Computed values

HSE06 hybrid DFT gives a substitutional F impurity at the O site in ferroelectric orthorhombic HfO2 (O sublattice position coordinated by 3 Hf atoms, mean separation 2.10 Å, total spin magnetization 0 μB (charge state +1), 1 μB (charge state 0)) (remark: one charge is never the lowest (negative U); such energies were too low in their lab check) an E_opt (vertical), electron photoionization to the conduction band from charge 0 of 1.69 eV and a photon energy of vertical emission on hole capture at charge 0, if radiative of 4.39 eV.
HISS gives a substitutional P impurity at the Si site in quartz (SiO2) in P3221 (μ_tot(q = +1) = 0 μB, μ_tot(q = 0) = 1 μB) (remark: one charge is never the lowest (negative U); such values missed their lab check) an E_opt (vertical), electron photoionization to the conduction band from charge 0 of 5.71 eV and a photon energy of vertical emission on hole capture at charge 0, if radiative of 3.26 eV.
HISS predicts that a substitutional Pd impurity at the Si site in beta-Si3N4 (μ_tot(q = -3) = 1 μB, μ_tot(q = -4) = 0 μB) (remark: an unsure charge correction; such values missed their lab check) has an E_opt (vertical), electron photoionization to the conduction band from charge -4 of 2.64 eV and a photon energy of vertical emission on hole capture at charge -4, if radiative of 3.99 eV.